compound  space group  system  method  result
ZnCuCdTe₃  Imm2  uniaxially strained by -0.5% along [010]  PBE  density of states within about 0.2 eV of the Fermi level 0.492 states/eV per atom
Sr2RuSnO6  C2/m  -1% biaxial strain in the (100) plane  LDA  density of states within about 0.2 eV of the Fermi level 0.488 states/eV per atom; spin polarisation near the Fermi level -95.78 %; largest spin moment on one atom 1.308 μB